DFT results

crystal & case & method & remark & reactive adsorption energy from the gas (negative if exothermic) [eV] \\
\hline
Sn(NMe2)4 adsorbed on α-cristobalite SiO2(101) with 4.9 Si-CH3 per nm² & coverage 0.61 per nm², reacted: split into SnC7H21N3 (with CH3 from the surface, unbound) and C2H6N (on Si), 1 Sn-N bond opened & ωB97M-V//r2SCAN+rVV10 & not checked against measurements; other products may be lower & -1.46 \\